First-principles data

YMgNO (#29) | SevenNet-0 (machine-learned potential) | polycrystalline shear modulus in the Voigt-Reuss-Hill approximation 58.22 GPa | Young's modulus (Voigt–Reuss–Hill average) 148.1 GPa | Poisson's ratio (Hill) 0.272 | v_L (polycrystal) 6.446 km s⁻¹ | polycrystalline shear wave velocity 3.608 km s⁻¹ | Debye temperature from elastic wave velocities 504.7 K
BiSr2AsO2Te3 (#8) | SevenNet-l3i5 (machine-learned potential) | polycrystalline shear modulus in the Voigt-Reuss-Hill approximation 14.50 GPa | Young's modulus (Voigt–Reuss–Hill average) 35.94 GPa | Poisson's ratio (Hill) 0.239 | v_L (polycrystal) 2.695 km s⁻¹ | polycrystalline shear wave velocity 1.577 km s⁻¹ | Debye temperature from elastic wave velocities 172.2 K
Bi2Sr5OSe (#123) | SevenNet-0 (machine-learned potential) | polycrystalline shear modulus in the Voigt-Reuss-Hill approximation 8.64 GPa | Young's modulus (Voigt–Reuss–Hill average) 23.99 GPa | second-order elastic constant C11 71.31 GPa | second-order elastic constant C12 26.90 GPa | second-order elastic constant C13 18.66 GPa | second-order elastic constant C33 55.42 GPa
GaIn3As3Sb (#38) | MACE-MPA-0 (machine-learned potential) | polycrystalline shear modulus in the Voigt-Reuss-Hill approximation 20.81 GPa | Young's modulus (Voigt–Reuss–Hill average) 54.68 GPa | Poisson's ratio (Hill) 0.314 | theoretical Vickers hardness (H_v, empirical model) 3.142 GPa | v_L (polycrystal) 3.801 km s⁻¹ | polycrystalline shear wave velocity 1.980 km s⁻¹
Al2In4NAs5 (#156) | r²SCAN | polycrystalline shear modulus in the Voigt-Reuss-Hill approximation 31.49 GPa | Young's modulus (Voigt–Reuss–Hill average) 81.87 GPa | second-order elastic constant C11 109.2 GPa | second-order elastic constant C12 48.73 GPa | second-order elastic constant C13 38.75 GPa | second-order elastic constant C33 145.8 GPa
MnLaNP (#129) | r²SCAN (remark: doubtful) | polycrystalline shear modulus in the Voigt-Reuss-Hill approximation 96.42 GPa | Young's modulus (Voigt–Reuss–Hill average) 240.8 GPa | second-order elastic constant C11 259.1 GPa | second-order elastic constant C12 126.2 GPa | second-order elastic constant C13 86.75 GPa | second-order elastic constant C33 320.4 GPa
Be3HgTe4 (P-43m) | SevenNet-0 (machine-learned potential) | polycrystalline shear modulus in the Voigt-Reuss-Hill approximation 17.99 GPa | Young's modulus (Voigt–Reuss–Hill average) 48.34 GPa | second-order elastic constant C11 67.97 GPa | second-order elastic constant C12 43.14 GPa | second-order elastic constant C44 23.07 GPa | Poisson's ratio (Hill) 0.343
Sc4PdPt2Ga (R-3m) | MACE-MPA-0 (machine-learned potential) | polycrystalline shear modulus in the Voigt-Reuss-Hill approximation 39.51 GPa | Young's modulus (Voigt–Reuss–Hill average) 105.7 GPa | second-order elastic constant C11 169.1 GPa | second-order elastic constant C12 82.48 GPa | second-order elastic constant C13 74.07 GPa | second-order elastic constant C33 176.2 GPa
VZn3 (P63/mmc) | SevenNet-0 (machine-learned potential) | polycrystalline shear modulus in the Voigt-Reuss-Hill approximation 21.76 GPa | Young's modulus (Voigt–Reuss–Hill average) 60.64 GPa | Poisson's ratio (Hill) 0.393 | v_L (polycrystal) 4.143 km s⁻¹ | polycrystalline shear wave velocity 1.738 km s⁻¹ | Debye temperature from elastic wave velocities 241.5 K
Bi6Y5La (#12) | PET-MAD-S 1.6 (machine-learned potential) | polycrystalline shear modulus in the Voigt-Reuss-Hill approximation 24.17 GPa | Young's modulus (Voigt–Reuss–Hill average) 62.57 GPa | Poisson's ratio (Hill) 0.294 | v_L (polycrystal) 3.253 km s⁻¹ | polycrystalline shear wave velocity 1.756 km s⁻¹ | Debye temperature from elastic wave velocities 183.0 K
InLu2Si2 (#71) | PET-OMat-S (machine-learned potential) | polycrystalline shear modulus in the Voigt-Reuss-Hill approximation 44.38 GPa | Young's modulus (Voigt–Reuss–Hill average) 112.6 GPa | Poisson's ratio (Hill) 0.268 | v_L (polycrystal) 4.104 km s⁻¹ | polycrystalline shear wave velocity 2.310 km s⁻¹ | Debye temperature from elastic wave velocities 278.2 K
Al5NiAgBa (#12) | MACE-MPA-0 (machine-learned potential) | polycrystalline shear modulus in the Voigt-Reuss-Hill approximation 39.66 GPa | Young's modulus (Voigt–Reuss–Hill average) 100.3 GPa | maximum phonon frequency at Γ (simulation cell) 407.1 cm-1 | energy relative to the Imm2 ordering -15.23 meV atom⁻¹ | Poisson's ratio (Hill) 0.264 | v_L (polycrystal) 5.170 km s⁻¹
PuRbCO5 (#194) | r²SCAN (remark: doubtful) | polycrystalline shear modulus in the Voigt-Reuss-Hill approximation 25.41 GPa | Young's modulus (Voigt–Reuss–Hill average) 61.41 GPa | second-order elastic constant C11 125.2 GPa | second-order elastic constant C12 45.06 GPa | second-order elastic constant C13 16.26 GPa | second-order elastic constant C33 23.18 GPa
alpha-oxygen (O), initial space group C2/m | BEEF-vdW | polycrystalline shear modulus in the Voigt-Reuss-Hill approximation 1.89 GPa | Young's modulus (Voigt–Reuss–Hill average) 5.24 GPa | maximum atom-resolved spin moment 0.820 μ_B | Poisson's ratio (Hill) 0.388
NbPbF6 (#225) | PET-MAD-S 1.6 (machine-learned potential) | polycrystalline shear modulus in the Voigt-Reuss-Hill approximation 10.98 GPa | Young's modulus (Voigt–Reuss–Hill average) 30.83 GPa | second-order elastic constant C11 124.2 GPa | second-order elastic constant C12 18.03 GPa | second-order elastic constant C44 0.32 GPa | Poisson's ratio (Hill) 0.404
GaTi2Si (#194) | PET-OMAD-S (machine-learned potential) | polycrystalline shear modulus in the Voigt-Reuss-Hill approximation 21.67 GPa | Young's modulus (Voigt–Reuss–Hill average) 60.77 GPa | second-order elastic constant C11 102.5 GPa | second-order elastic constant C12 99.93 GPa | second-order elastic constant C13 98.09 GPa | second-order elastic constant C33 159.0 GPa
Zn3Pt4Cd (#139) | MACE-MPA-0 (machine-learned potential) | polycrystalline shear modulus in the Voigt-Reuss-Hill approximation 57.31 GPa | Young's modulus (Voigt–Reuss–Hill average) 153.7 GPa | second-order elastic constant C11 224.8 GPa | second-order elastic constant C12 132.9 GPa | second-order elastic constant C13 133.1 GPa | second-order elastic constant C33 203.4 GPa
SnMg2Se4 (#36) | MACE-MPA-0 (machine-learned potential) | polycrystalline shear modulus in the Voigt-Reuss-Hill approximation 19.71 GPa | Young's modulus (Voigt–Reuss–Hill average) 50.08 GPa | Poisson's ratio (Hill) 0.271 | v_L (polycrystal) 3.652 km s⁻¹ | polycrystalline shear wave velocity 2.048 km s⁻¹ | Debye temperature from elastic wave velocities 234.0 K
Li4Rb3KTe4 (#2) | PBEsol+D4 | polycrystalline shear modulus in the Voigt-Reuss-Hill approximation 11.93 GPa | Young's modulus (Voigt–Reuss–Hill average) 30.14 GPa | maximum phonon frequency at Γ (simulation cell) 329.7 cm-1 | energy relative to the I4mm ordering -0.305 meV atom⁻¹ | Poisson's ratio (Hill) 0.264 | v_L (polycrystal) 3.112 km s⁻¹
CoCsS2 (#160) | MACE-MPA-0 (machine-learned potential) | polycrystalline shear modulus in the Voigt-Reuss-Hill approximation 34.57 GPa | Young's modulus (Voigt–Reuss–Hill average) 87.17 GPa | second-order elastic constant C11 116.5 GPa | second-order elastic constant C12 43.74 GPa | second-order elastic constant C13 28.81 GPa | second-order elastic constant C33 112.2 GPa
AlZnCo2Ir2Ti2 (#115) | SevenNet-0 (machine-learned potential) | polycrystalline shear modulus in the Voigt-Reuss-Hill approximation 34.33 GPa | Young's modulus (Voigt–Reuss–Hill average) 97.33 GPa | second-order elastic constant C11 267.0 GPa | second-order elastic constant C12 141.4 GPa | second-order elastic constant C13 187.0 GPa | second-order elastic constant C33 207.9 GPa
Ni5PdFe2 (#47) | SevenNet-0 (machine-learned potential) | polycrystalline shear modulus in the Voigt-Reuss-Hill approximation 52.73 GPa | Young's modulus (Voigt–Reuss–Hill average) 143.0 GPa | Poisson's ratio (Hill) 0.356 | v_L (polycrystal) 5.078 km s⁻¹ | polycrystalline shear wave velocity 2.401 km s⁻¹ | Debye temperature from elastic wave velocities 355.2 K
Cs2PF6 (#225) | r²SCAN | polycrystalline shear modulus in the Voigt-Reuss-Hill approximation 6.53 GPa | Young's modulus (Voigt–Reuss–Hill average) 17.52 GPa | second-order elastic constant C11 26.32 GPa | second-order elastic constant C12 14.30 GPa | second-order elastic constant C44 6.91 GPa | Poisson's ratio (Hill) 0.341
GaAlCu2Rh2Ru2 (#99) | PET-OMat-S (machine-learned potential) | polycrystalline shear modulus in the Voigt-Reuss-Hill approximation 72.41 GPa | Young's modulus (Voigt–Reuss–Hill average) 192.6 GPa | second-order elastic constant C11 239.4 GPa | second-order elastic constant C12 177.4 GPa | second-order elastic constant C13 158.5 GPa | second-order elastic constant C33 234.9 GPa
NiNbSi (#74) | SevenNet-0 (machine-learned potential) | polycrystalline shear modulus in the Voigt-Reuss-Hill approximation 66.89 GPa | Young's modulus (Voigt–Reuss–Hill average) 181.1 GPa | energy relative to the Pnma phase 110.3 meV atom⁻¹ | Poisson's ratio (Hill) 0.354 | v_L (polycrystal) 6.282 km s⁻¹ | polycrystalline shear wave velocity 2.988 km s⁻¹
Be2BaNa2F8 (#166) | PET-MAD-S 1.6 (machine-learned potential) | polycrystalline shear modulus in the Voigt-Reuss-Hill approximation 16.81 GPa | Young's modulus (Voigt–Reuss–Hill average) 45.43 GPa | second-order elastic constant C11 86.78 GPa | second-order elastic constant C12 39.92 GPa | second-order elastic constant C13 35.32 GPa | second-order elastic constant C33 68.09 GPa
Al4Ga2InSc3Sb10 (#5) | PET-MAD-S 1.6 (machine-learned potential) | polycrystalline shear modulus in the Voigt-Reuss-Hill approximation 16.32 GPa | Young's modulus (Voigt–Reuss–Hill average) 44.00 GPa | Poisson's ratio (Hill) 0.348 | v_L (polycrystal) 3.954 km s⁻¹ | polycrystalline shear wave velocity 1.907 km s⁻¹ | Debye temperature from elastic wave velocities 201.6 K
PdCo2Fe (#156) | EAM (force field) | polycrystalline shear modulus in the Voigt-Reuss-Hill approximation 52.80 GPa | Young's modulus (Voigt–Reuss–Hill average) 143.0 GPa | second-order elastic constant C11 239.4 GPa | second-order elastic constant C12 147.8 GPa | second-order elastic constant C13 105.3 GPa | second-order elastic constant C33 277.0 GPa
LuWN3 (C2/m) | MACE-MPA-0 (machine-learned potential) (remark: doubtful: it relaxed to a cell whose proportions differ from the given one's by over 8%) | polycrystalline shear modulus in the Voigt-Reuss-Hill approximation 57.30 GPa | Young's modulus (Voigt–Reuss–Hill average) 151.4 GPa | Poisson's ratio (Hill) 0.321 | v_L (polycrystal) 4.816 km s⁻¹ | polycrystalline shear wave velocity 2.471 km s⁻¹ | Debye temperature from elastic wave velocities 340.4 K
IAtCl2 (#2) | rVV10 | polycrystalline shear modulus in the Voigt-Reuss-Hill approximation 5.99 GPa | Young's modulus (Voigt–Reuss–Hill average) 15.72 GPa | Poisson's ratio (Hill) 0.313
GaLiSTe (#9) | r²SCAN | polycrystalline shear modulus in the Voigt-Reuss-Hill approximation 18.59 GPa | Young's modulus (Voigt–Reuss–Hill average) 47.84 GPa | Poisson's ratio (Hill) 0.287 | v_L (polycrystal) 3.952 km s⁻¹ | polycrystalline shear wave velocity 2.162 km s⁻¹
Ga4In3AlAs6Sb2 (#6) | PET-OMAD-S (machine-learned potential) | polycrystalline shear modulus in the Voigt-Reuss-Hill approximation 28.33 GPa | Young's modulus (Voigt–Reuss–Hill average) 72.58 GPa | Poisson's ratio (Hill) 0.281 | theoretical Vickers hardness (H_v, empirical model) 4.278 GPa | v_L (polycrystal) 4.182 km s⁻¹ | polycrystalline shear wave velocity 2.309 km s⁻¹